Q: What does r2SCAN give for the In_Hg defect (site 4 of 4) in Hg4Zn3Te7 (Cm) (1-in-12 replacement)?
A: The lattice constant a is 7.779 Å, the lattice constant b is 4.525 Å, the lattice constant c is 26.10 Å, the mean distance from the doped site to its 4 nearest neighbours is 2.828 Å and the change in volume per atom is 0.729 %.

Q: What does PBEsol give for a (10-10) slab of Y2MnGa3 (P6_3/mmc) (d_slab = 4.8 Å)?
A: The magnetic moment is 0.55 μB per atom.